DFT results

crystal & symmetry & case & measured & functional & mean electron mass [electron masses] \\
\hline
O3 Pb1 Zr1 & R-3c & under +4.5% shear between [1-100] and [0001] & - & WC & 0.33 \\
brookite TiO$_{2}$ & - & under +4.5% shear between [010] and [001] & unstrained TiO2 (anatase, I41/amd): electron mass = 1 m_e (smallest effective mass, slightly oxygen-deficient) & LDA & 1.42 \\